First-principles data

the surface reaction Ru(cyclo[C(CHCH₃)CHCHCHCHCH])(chd)(ads) → Ru(chd)(ads) + cyclo[C(CHCH₃)CHCHCHCHCH](ads) on Ru(0001) (chd: 1,3-cyclohexadiene) was studied in harmonic transition-state theory on r2SCAN+rVV10//rev-vdW-DF2 (remark: the same calculation in rev-vdW-DF2 missed its lab check on barriers; close to its periodic image, so may depend on the cell's size; the barrier may be far too high, as the path may not begin at the reactant's lowest pose; no saddle, as the path falls straight to the products), where its log10 k_f(200 °C) in s⁻¹ equals 7.5, its log10 k_f(300 °C) in s⁻¹ equals 8.5, its log10 k_f(400 °C) in s⁻¹ equals 9.2 and its log10 of the reverse rate constant in s⁻¹ at 300 °C, per site at unit coverages equals 4.8.